Computed values

With HSE06 ΔSCF on r2SCAN+rVV10 geometries, we obtain for a surface Hf atom (bonded to 4 F and 4 O; 2.2 Å below the adsorbate-free surface's top heavy atom) beside intact adsorbed AsH3 on fluorinated monoclinic HfO2(-111), with 18.3 F per nm² (coverage 0.76 per nm²) (remark: its lab check passed, but had no case like this; the surface is metastable, as it has a lower form; a bond of the surface opens; less sure for a transition metal in a compound) a Hf 4f7/2 chemical shift referenced to the substrate's own Hf 4f7/2 line of 1.02 eV.